Calculated properties

[r²SCAN] hexagonal MgGa9Al2 (space group P6/mmm, no. 191): 450 nm reflectance = 92 %, 550 nm reflectance = 93 %, 633 nm reflectance = 93 %, 650 nm reflectance = 93 %
[r2SCAN+rVV10] monoclinic Sn3IrS8 (space group C2/m, no. 12): 450 nm reflectance = 37 %, 550 nm reflectance = 31 %, 633 nm reflectance = 25 %, 650 nm reflectance = 25 %
[r²SCAN] rhombohedral LiPtF6 (space group R-3, no. 148): 450 nm reflectance = 11 %, 550 nm reflectance = 17 %, 633 nm reflectance = 14 %, 650 nm reflectance = 13 %
[r²SCAN] TiRh3Zn2 (space group Cmmm): 450 nm reflectance = 52 %, 550 nm reflectance = 49 %, 633 nm reflectance = 51 %, 650 nm reflectance = 51 %
[r2SCAN+rVV10] rhombohedral Sn3Ge2Te6 (space group R-3m, no. 166): 450 nm reflectance = 61 %, 550 nm reflectance = 66 %, 633 nm reflectance = 62 %, 650 nm reflectance = 61 %
[r²SCAN] ZrSiAs2 (space group Pm): 450 nm reflectance = 51 %, 550 nm reflectance = 54 %, 633 nm reflectance = 49 %, 650 nm reflectance = 49 %
[r²SCAN] TiV2AuN (space group P4/mmm): 450 nm reflectance = 54 %, 550 nm reflectance = 55 %, 633 nm reflectance = 54 %, 650 nm reflectance = 54 %
[r²SCAN] tetragonal TaFePt2 (space group P4/mmm, no. 123): 450 nm reflectance = 55 %, 550 nm reflectance = 57 %, 633 nm reflectance = 58 %, 650 nm reflectance = 59 %
[r²SCAN] rhombohedral NiPt2Au (space group R-3m, no. 166): 450 nm reflectance = 59 %, 550 nm reflectance = 66 %, 633 nm reflectance = 69 %, 650 nm reflectance = 70 %
[r²SCAN] tetragonal Ba2ScMg3Sn4 (space group P-4m2, no. 115): 450 nm reflectance = 46 %, 550 nm reflectance = 47 %, 633 nm reflectance = 48 %, 650 nm reflectance = 46 %
[r²SCAN] Ag2ZnAl (space group Cm): 450 nm reflectance = 67 %, 550 nm reflectance = 66 %, 633 nm reflectance = 66 %, 650 nm reflectance = 65 %
[r²SCAN] NbMn4Rh (space group F-43m): 450 nm reflectance = 56 %, 550 nm reflectance = 58 %, 633 nm reflectance = 61 %, 650 nm reflectance = 61 %
[r²SCAN] tetragonal Ba2Pd3InSn4 (space group P-4m2, no. 115): 450 nm reflectance = 42 %, 550 nm reflectance = 50 %, 633 nm reflectance = 57 %, 650 nm reflectance = 56 %
[r²SCAN] orthorhombic Ca3Ag8Ga3 (space group Immm, no. 71): 450 nm reflectance = 73 %, 550 nm reflectance = 74 %, 633 nm reflectance = 77 %, 650 nm reflectance = 78 %
[r²SCAN] orthorhombic Zr2Pd5Pt (space group Pbam, no. 55): 450 nm reflectance = 68 %, 550 nm reflectance = 63 %, 633 nm reflectance = 61 %, 650 nm reflectance = 60 %
[r²SCAN] hexagonal CeAuCd (space group P-62m, no. 189): 450 nm reflectance = 54 %, 550 nm reflectance = 52 %, 633 nm reflectance = 58 %, 650 nm reflectance = 59 %